Simulation summary

Formula & Symmetry & Theory & Energy of the lowest direct exciton by G0W0 and the Bethe-Salpeter equation [eV] & Computed binding energy of the exciton that the optical gap counts [eV] \\
\hline
LaTaO2F4 & I4/m & G0W0 with the Bethe-Salpeter equation (from r²SCAN) & 4.60 & 1.42 \\